Compound, Space group, System, Functional, Remark, Result
ordered Zr0.75Ti0.25S2, "R-3m, rhombohedral", positive charge carriers (holes), r²SCAN + spin-orbit coupling, "The undoped crystal's own electrons and holes change the coefficient by 10 μV/K or more up to 10¹⁸ per cm³ at 600 K and up to 10¹⁹ at 900 K, and the second set's often at heavier doping and lower temperature too. Those values hang on the gap, and on giving electrons and holes the same relaxation time. r2SCAN usually makes a gap too narrow. HSE06 gives these bands a gap of 1.28 eV", Seebeck coefficient at 900 K and a carrier concentration of 1e+18 cm⁻³ 161 μV/K; Seebeck coefficient at 900 K and a carrier concentration of 1e+19 cm⁻³ 477 μV/K; Seebeck coefficient at 900 K and a carrier concentration of 1e+20 cm⁻³ 335 μV/K; Seebeck coefficient at 900 K and a carrier concentration of 1e+21 cm⁻³ 148 μV/K
Li3VO4·6H2O, "R3, rhombohedral", positive charge carriers (holes), HSE06 + spin-orbit coupling, "The holes are so heavy that they may hop rather than move in bands, which the calculation assumes", Seebeck coefficient at 900 K and a carrier concentration of 1e+18 cm⁻³ 879 μV/K; Seebeck coefficient at 900 K and a carrier concentration of 1e+19 cm⁻³ 680 μV/K; Seebeck coefficient at 900 K and a carrier concentration of 1e+20 cm⁻³ 482 μV/K; Seebeck coefficient at 900 K and a carrier concentration of 1e+21 cm⁻³ 281 μV/K
Ga2 Mg1 N4 Sn1, "I-42m, tetragonal", electrons in the conduction band, r²SCAN + spin-orbit coupling, -, Seebeck coefficient at 900 K and a carrier concentration of 1e+18 cm⁻³ -411 μV/K; Seebeck coefficient at 900 K and a carrier concentration of 1e+19 cm⁻³ -221 μV/K; Seebeck coefficient at 900 K and a carrier concentration of 1e+20 cm⁻³ -80 μV/K
Ag2AlBSe4, I-4, electrons, r²SCAN + spin-orbit coupling, -, Seebeck coefficient at 900 K and a carrier concentration of 1e+18 cm⁻³ -408 μV/K; Seebeck coefficient at 900 K and a carrier concentration of 1e+19 cm⁻³ -219 μV/K; Seebeck coefficient at 900 K and a carrier concentration of 1e+20 cm⁻³ -83 μV/K
CZSiS (Cu2ZnSiS4), "Pc, monoclinic", electrons in the conduction band, HSE06 + spin-orbit coupling, -, Seebeck coefficient at 900 K and a carrier concentration of 1e+18 cm⁻³ -596 μV/K; Seebeck coefficient at 900 K and a carrier concentration of 1e+19 cm⁻³ -404 μV/K; Seebeck coefficient at 900 K and a carrier concentration of 1e+20 cm⁻³ -243 μV/K; Seebeck coefficient at 900 K and a carrier concentration of 1e+21 cm⁻³ -115 μV/K
Mg1 O2 Sr1, "Pnma, orthorhombic", positive charge carriers (holes), r²SCAN + spin-orbit coupling, -, Seebeck coefficient at 900 K and a carrier concentration of 1e+18 cm⁻³ 829 μV/K; Seebeck coefficient at 900 K and a carrier concentration of 1e+19 cm⁻³ 630 μV/K; Seebeck coefficient at 900 K and a carrier concentration of 1e+20 cm⁻³ 432 μV/K; Seebeck coefficient at 900 K and a carrier concentration of 1e+21 cm⁻³ 235 μV/K
Be2PN3, Cmc21, holes, HSE06 + spin-orbit coupling, -, Seebeck coefficient at 900 K and a carrier concentration of 1e+18 cm⁻³ 754 μV/K; Seebeck coefficient at 900 K and a carrier concentration of 1e+19 cm⁻³ 556 μV/K; Seebeck coefficient at 900 K and a carrier concentration of 1e+20 cm⁻³ 362 μV/K; Seebeck coefficient at 900 K and a carrier concentration of 1e+21 cm⁻³ 195 μV/K
Ag2 Ba1 S4 Zr1, "I222, orthorhombic", electrons in the conduction band, r²SCAN + spin-orbit coupling, "The undoped crystal's own electrons and holes change the coefficient by 10 μV/K or more up to 10¹⁸ per cm³ at 900 K, and the second set's often at heavier doping and lower temperature too. Those values hang on the gap, and on giving electrons and holes the same relaxation time. r2SCAN usually makes a gap too narrow. HSE06 gives these bands a gap of 1.59 eV", Seebeck coefficient at 900 K and a carrier concentration of 1e+18 cm⁻³ -655 μV/K; Seebeck coefficient at 900 K and a carrier concentration of 1e+19 cm⁻³ -501 μV/K; Seebeck coefficient at 900 K and a carrier concentration of 1e+20 cm⁻³ -308 μV/K; Seebeck coefficient at 900 K and a carrier concentration of 1e+21 cm⁻³ -140 μV/K
Ag2 F6 Te1, "P4_2/mnm, tetragonal", positive charge carriers (holes), HSE06 + spin-orbit coupling, -, Seebeck coefficient at 900 K and a carrier concentration of 1e+18 cm⁻³ 769 μV/K; Seebeck coefficient at 900 K and a carrier concentration of 1e+19 cm⁻³ 570 μV/K; Seebeck coefficient at 900 K and a carrier concentration of 1e+20 cm⁻³ 372 μV/K; Seebeck coefficient at 900 K and a carrier concentration of 1e+21 cm⁻³ 172 μV/K
trimagnesium dinitride (Mg3N2), "R-3c, rhombohedral", positive charge carriers (holes), HSE06 + spin-orbit coupling, -, Seebeck coefficient at 900 K and a carrier concentration of 1e+18 cm⁻³ 790 μV/K; Seebeck coefficient at 900 K and a carrier concentration of 1e+19 cm⁻³ 592 μV/K; Seebeck coefficient at 900 K and a carrier concentration of 1e+20 cm⁻³ 396 μV/K; Seebeck coefficient at 900 K and a carrier concentration of 1e+21 cm⁻³ 218 μV/K
ZnSb2, P21/c, holes, HSE06 + spin-orbit coupling, -, Seebeck coefficient at 900 K and a carrier concentration of 1e+18 cm⁻³ 425 μV/K; Seebeck coefficient at 900 K and a carrier concentration of 1e+19 cm⁻³ 372 μV/K; Seebeck coefficient at 900 K and a carrier concentration of 1e+20 cm⁻³ 184 μV/K; Seebeck coefficient at 900 K and a carrier concentration of 1e+21 cm⁻³ 51 μV/K
cubic perovskite lead zirconium oxide, -, positive charge carriers (holes), r²SCAN + spin-orbit coupling, -, Seebeck coefficient at 900 K and a carrier concentration of 1e+18 cm⁻³ 860 μV/K; Seebeck coefficient at 900 K and a carrier concentration of 1e+19 cm⁻³ 662 μV/K; Seebeck coefficient at 900 K and a carrier concentration of 1e+20 cm⁻³ 463 μV/K; Seebeck coefficient at 900 K and a carrier concentration of 1e+21 cm⁻³ 265 μV/K
β-stannous sulfide, "Cmcm, orthorhombic", positive charge carriers (holes), HSE06 + spin-orbit coupling, -, Seebeck coefficient at 900 K and a carrier concentration of 1e+18 cm⁻³ 273 μV/K; Seebeck coefficient at 900 K and a carrier concentration of 1e+19 cm⁻³ 325 μV/K; Seebeck coefficient at 900 K and a carrier concentration of 1e+20 cm⁻³ 167 μV/K
AsSeS, P21, electrons, r²SCAN + spin-orbit coupling, "The undoped crystal's own electrons and holes change the coefficient by 10 μV/K or more up to 10¹⁸ per cm³ at 900 K, and the second set's often at heavier doping and lower temperature too. Those values hang on the gap, and on giving electrons and holes the same relaxation time. r2SCAN usually makes a gap too narrow. HSE06 gives these bands a gap of 1.90 eV", Seebeck coefficient at 900 K and a carrier concentration of 1e+18 cm⁻³ -711 μV/K; Seebeck coefficient at 900 K and a carrier concentration of 1e+19 cm⁻³ -524 μV/K; Seebeck coefficient at 900 K and a carrier concentration of 1e+20 cm⁻³ -327 μV/K; Seebeck coefficient at 900 K and a carrier concentration of 1e+21 cm⁻³ -142 μV/K
As1 Se2, "C2/m, monoclinic", positive charge carriers (holes), HSE06 + spin-orbit coupling, -, Seebeck coefficient at 900 K and a carrier concentration of 1e+18 cm⁻³ 577 μV/K; Seebeck coefficient at 900 K and a carrier concentration of 1e+19 cm⁻³ 419 μV/K; Seebeck coefficient at 900 K and a carrier concentration of 1e+20 cm⁻³ 229 μV/K; Seebeck coefficient at 900 K and a carrier concentration of 1e+21 cm⁻³ 98 μV/K
KGaH4, Pnma, electrons, r²SCAN + spin-orbit coupling, -, Seebeck coefficient at 900 K and a carrier concentration of 1e+18 cm⁻³ -761 μV/K; Seebeck coefficient at 900 K and a carrier concentration of 1e+19 cm⁻³ -562 μV/K; Seebeck coefficient at 900 K and a carrier concentration of 1e+20 cm⁻³ -364 μV/K; Seebeck coefficient at 900 K and a carrier concentration of 1e+21 cm⁻³ -168 μV/K